Simulation summary

ThMoSi (P4/nmm, no. 129) by r2SCAN+rVV10 => magnetization M 0.00 μB per atom